First-principles data

[r2SCAN with a full core hole] InGaZnO4 (amorphous), O atom (neighbours In at 2.06 Å (which has 4 O), Zn at 2.16 Å (5 O), In at 2.21 Å (6 O), In at 2.24 Å (6 O)), pristine, quenched model 8, 1 eV broadening, energies calibrated against the measured ZnO peak (remark: such values missed their lab check; a learned potential made the glass): onset of the O K-edge absorption (where the cross-section reaches 0.25 Mb) = 531.32 eV, centroid of the O K-edge absorption (over 528 to 548 eV) = 538.30 eV, peak energy of the O K-edge absorption (1st of 2 peaks) = 533.3 eV, peak energy of the O K-edge absorption (2nd of 2 peaks) = 537.9 eV